HSE06+SOC run on GaVO4 (space group I-4), hole carriers (remark: The holes are so heavy that they may hop rather than move in bands, which the calculation assumes) finished: highest power factor normalised by the relaxation time at 300 K = 20 ×10¹⁰ W/(m K² s), highest power factor normalised by the relaxation time at 600 K = 22 ×10¹⁰ W/(m K² s), highest power factor normalised by the relaxation time at 900 K = 20 ×10¹⁰ W/(m K² s)
r2SCAN meta-GGA run on Ga2TiO5 (space group C2/c) finished: single-axis rms displacement u_rms (Ga, 298 K) = 0.070 angstrom, single-axis rms displacement u_rms (Ti, 298 K) = 0.078 angstrom, single-axis rms displacement u_rms (O, 298 K) = 0.076 angstrom
r²SCAN+SOC run on ordered W0.5Mo0.5S2 (space group P-3m1), hole carriers (remark: The undoped crystal's own electrons and holes change the coefficient by 10 μV/K or more up to 10¹⁸ per cm³ at 900 K, and the second set's often at heavier doping and lower temperature too. Those values hang on the gap, and on giving electrons and holes the same relaxation time. r2SCAN usually makes a gap too narrow. HSE06 gives these bands a gap of 1.33 eV) finished: Seebeck coefficient (1e+18 cm⁻³ doping, 600 K) = 533 μV/K, Seebeck coefficient (1e+19 cm⁻³ doping, 600 K) = 336 μV/K, Seebeck coefficient (1e+20 cm⁻³ doping, 600 K) = 154 μV/K, Seebeck coefficient (1e+21 cm⁻³ doping, 600 K) = 62 μV/K
r²SCAN+SOC run on Na2PtS2 (space group Cmc2_1) (remark: The undoped crystal's own electrons and holes change the coefficient by 10 μV/K or more up to 10¹⁸ per cm³ at 900 K, and the second set's often at heavier doping and lower temperature too. Those values hang on the gap, and on giving electrons and holes the same relaxation time. r2SCAN usually makes a gap too narrow. HSE06 gives these bands a gap of 2.26 eV) finished: intrinsic Seebeck coefficient along the a axis at 900 K = -417 μV/K, undoped thermopower at 900 K with ∇T along b = -41 μV/K, intrinsic S_cc(900 K) = -354 μV/K
r²SCAN+SOC run on Ga2SeS2 (space group Imm2), n-type conduction finished: highest power factor normalised by the relaxation time at 300 K = 6.3 ×10¹⁰ W/(m K² s), highest power factor normalised by the relaxation time at 600 K = 20 ×10¹⁰ W/(m K² s), highest power factor normalised by the relaxation time at 900 K = 38 ×10¹⁰ W/(m K² s)
r²SCAN+rVV10 run on MgAsS3 (space group C2/m), at 600 kelvin finished: κ_L along a in a single 100 nm grain = 3.4 W/m·K, b-axis lattice thermal conductivity of a single 100 nm grain = 3.2 W/m·K, intragrain lattice thermal conductivity along c for a grain size of 100 nm = 0.92 W/m·K
r²SCAN+SOC run on SrCa2Te3 (space group Immm), hole carriers finished: Seebeck coefficient (1e+18 cm⁻³ doping, 600 K) = 546 μV/K, Seebeck coefficient (1e+19 cm⁻³ doping, 600 K) = 350 μV/K, Seebeck coefficient (1e+20 cm⁻³ doping, 600 K) = 167 μV/K, Seebeck coefficient (1e+21 cm⁻³ doping, 600 K) = 52 μV/K
r²SCAN+rVV10 run on K2CuNbS4 (space group Fddd) finished: single-axis rms displacement u_rms (K, 298 K) = 0.167 angstrom, single-axis rms displacement u_rms (Cu, 298 K) = 0.145 angstrom, single-axis rms displacement u_rms (Nb, 298 K) = 0.109 angstrom, single-axis rms displacement u_rms (S, 298 K) = 0.143 angstrom
HSE06 hybrid DFT run on CaAl12Si4O27 (space group P-3) finished: optical dielectric constant = 3.03, index of refraction = 1.74, birefringence magnitude = 0.000, R (below E_g) = 0.073, high-frequency polarizability α_∞ = 37.6 Å³ per formula unit
r²SCAN+rVV10 run on Cu2MnSiTe4 (space group I-42m), at 300 K finished: lattice thermal conductivity = 6.3 W/m·K, lattice thermal conductivity κ_l in the absence of isotopic disorder = 6.4 W/m·K, lattice thermal conductivity at a grain size of 100 nm = 3.0 W/m·K, phonon thermal diffusivity D_ph = 4.3 mm²/s, ρc_v = 1.46 MJ/(m³ K), anharmonic phonon linewidth as a percentage of phonon frequency (weighted by heat capacity) = 1.3
r2SCAN meta-GGA run on Cr2AlC (space group R3m) finished: axial strain ε_a (%) at a volume strain of 1% = 0.34, percent c-axis strain at 1% volumetric strain = 0.31
r²SCAN+rVV10 run on CrVS4 (space group P-6m2), at 600 K finished: median mean free path Λ of thermal energy carriers = 45 nm, v_median of heat-carrying phonons = 3.7 km/s, median lifetime of heat-carrying phonons = 8.2 ps